Calculated properties

* cubic ZrPbO3 (space group #221): B3LYP heat of formation -2.65 eV atom⁻¹
* Zr4Pd2O (space group Fd-3m): DFT-r2SCAN heat of formation -1.25 eV atom⁻¹
* Sc3Al5O12 (space group Ia-3d): a search for hops corrected in HSE06 (with a learned potential, which alone relaxed some or all structures) HSE06 3D percolation barrier for interstitial H migration 0.712 eV
* AuCoTe4 (space group #10): DFT-r2SCAN (remark: the magnetic order is undecided) total magnetic moment per atom 0.01 μB per atom
* HfAg8Ge3Se4S8 (space group #8): r²SCANh calculated band gap Eg 1.56 eV
* Zn5Cu2Rh (space group #123): r²SCAN+rVV10 volume 12.8 Å³/atom
* AgNb15B16 (space group #35): DFT-r2SCAN bulk modulus B 262 GPa
* FeY2C2 (space group #62): r²SCAN+rVV10 total magnetic moment per atom 0.13 μB per atom
* Mo3Gd2O12 (space group #15): HSE06, on the structure from r²SCAN ε_inf 3.88
* Ho2Rh3In (space group P-3m1): DFT-r2SCAN volume 18.3 Å³/atom
* CoScGe (space group #62), (101) surface: DFT-r2SCAN (remark: on (101), next to Co and Sc) final-state energy for H2O dissociation onto adjacent sites (r2SCAN) -3.19 eV
* VAcO4 (space group #14): r²SCAN+U bulk modulus B 98 GPa
* La2NF (space group #166): DFT-r2SCAN volume 18.3 Å³/atom
* Ti3VMo (space group P21/m), (112) surface: DFT-r2SCAN workfunction 4.51 eV
* CoSc3Sb2 (space group #62): DFT-r2SCAN total magnetic moment per atom 0.00 μB per atom
* Zn26GaS27 (space group F-43m): r²SCANh volume 19.8 Å³/atom
* δ-SnAu (space group #194), (10-10) surface: the study of adsorption in HSE06+D4 (starting from r²SCAN's structures) HSE06-D4 adsorption energy of OH -0.05 eV, E_ads(O) from HSE06+D4 1.32 eV, E_ads(O) − E_ads(OH) (HSE06+D4) 1.37 eV
* SrSnP2O8 (space group #15): DFT-HSE06 calculated band gap Eg 5.87 eV; vs experiment: SrSnP2O8 (phase not stated): optical gap 3.76 eV (UV absorption edge, UV-Vis absorption)
* Ru2RbS2 (space group #139): r²SCAN+rVV10 bulk modulus B 74 GPa
* Mn15MgSr8Sb16 (space group #8): r²SCAN+rVV10 shear modulus 28 GPa, Young's modulus E 69 GPa
* CdAg2SiTe3S (space group #8): DFT-HSE06 calculated minimum direct band gap 1.27 eV, calculated band gap with SOC 1.14 eV
* orthorhombic SnSrO3 (space group #62): DD-r²SCANH with spin-orbit coupling calculated band gap Eg 4.73 eV; vs experiment: optical gap 4.06 eV (perovskite)
* AlPt2Mg4Si (space group #187): DFT-r2SCAN shear modulus 67 GPa, Young's modulus E 166 GPa
* Mo15N16 (space group #8): DFT-r2SCAN total magnetic moment per atom 0.00 μB per atom